- a-ZrO2/a-Al2O3 stack, Zr atom (bonded to 5 O at 2.05 to 2.14 Å; 2.5 Å from the defect's centre; 0.9 Å into the amorphous ZrO2 from the interface) at an O vacancy (charge -1; spin moment 1 μB; 1.9 Å into the amorphous ZrO2 from the interface) in a stack: PBEsol ΔSCF on HSE06 geometries (remark: atoms' shifts narrowly missed their lab check; one small model of the interface; includes a move of the unpaired electrons, which photoemission may not show) core-hole relaxation contribution to the Zr 3d chemical shift vs. the defect-free a-ZrO2 interior average -0.70 eV